Task: estimate the DFT (r2SCAN) result for IrCu₅ in P4/mmm, no. 123.
Answer: density of states N(E) averaged over approximately E_F ± 0.2 eV 0.604 states/eV per atom

Q: What does MGGAC give for Ni₇Pd₂ in P6̄2m, no. 189?
A: The net magnetization is 0.66 Bohr magnetons per atom.